DFT results

compound; space group; theory; result
CaCm2H8; Immm; r2SCAN shifted to the HSE06 gap; "long-wavelength refractive index 2.76; electronic dielectric constant 7.63; n(589 nm) 3.10; long-wavelength birefringence 0.337; birefringence Δn at 589 nm 0.378; direct absorption onset at α = 1 μm⁻¹ 1.72 eV"
C16H10CuN12; P-1; r2SCAN+rVV10 shifted to the HSE06 gap; "long-wavelength refractive index 1.81; electronic dielectric constant 3.28; n(589 nm) 1.86; long-wavelength birefringence 0.381; birefringence Δn at 589 nm 0.426; ν_d 23"